orthorhombic Sc2InO [Cmcm], (010)-oriented surface by r2SCAN+rVV10 => work function 4.60 eV
monoclinic Cu2TeSe2 [C2], (001)-oriented surface by r2SCAN+rVV10 => work function 5.11 eV
FePt [I41/amd], (101) surface by DFT (r2SCAN) => work function 4.10 eV
tetragonal Ni5B3 [I4/mcm], (001)-oriented surface, without spin polarization by DFT (r2SCAN) => work function 5.27 eV
tetragonal Cu2RhSiS4 [I-42m], (001)-oriented surface by DFT (r2SCAN) => work function 5.00 eV
tetragonal YPt5Si [P4/mmm], (001)-oriented surface by DFT (r2SCAN) => work function 5.16 eV
LaSi [Cmcm], (010) surface by DFT (PBEsol) => work function 2.26 eV
La6AgSb5 [Cmcm], (151) surface by DFT (r2SCAN) => work function 3.38 eV
orthorhombic La6Rh5 [Amm2], (100)-oriented surface by DFT (r2SCAN) => work function 2.71 eV
hexagonal Lu5Si3C [P63/mcm], (0001)-oriented surface by DFT (r2SCAN) => work function 2.68 eV
tetragonal HfNi3 [I4/mmm], (114)-oriented surface, without spin polarization by DFT (r2SCAN) => work function 4.59 eV
Na2Zr8N9 [R-3m], (0001) surface by r2SCAN+rVV10 => work function 3.63 eV
monoclinic AcIr2Si2 [P21/c], (001)-oriented surface by DFT (r2SCAN) => work function 2.68 eV
orthorhombic Hf2O2N [Immm], (110)-oriented surface by r2SCAN+D4 => work function 3.86 eV
orthorhombic Ag2CuSeBr2 [Imm2], (010)-oriented surface by DFT (r2SCAN) => work function 5.89 eV
YB6 [Pm-3m], (100) surface by DFT (r2SCAN) => work function 4.51 eV [experimental value: YB6 (Pm-3m): work function = 2.2 eV (apparent (Richardson) work function, thermionic emission)]
tetragonal Pd2AuTl [P4/mmm], (212)-oriented surface by DFT (r2SCAN) => work function 4.53 eV
monoclinic tantalum trisulfide [P21/m], (101)-oriented surface by r2SCAN+rVV10 => work function 5.27 eV
ScFe2Si2 [I4/mmm], (001) surface by DFT (r2SCAN) => work function 3.26 eV
CaCu2Ga2 [I4/mmm], (103) surface by DFT (r2SCAN) => work function 4.01 eV
cubic ZrCu4Al [F-43m], (110)-oriented surface by DFT (r2SCAN) => work function 4.46 eV
orthorhombic VW [Cmmm], (101)-oriented surface by DFT (r2SCAN) => work function 4.14 eV
monoclinic IrPd4Sb5 [C2/c], (010)-oriented surface by DFT (r2SCAN) => work function 4.60 eV
orthorhombic BaNi2P4 [Cccm], (100)-oriented surface, without spin polarization by DFT (PBEsol) => work function 3.96 eV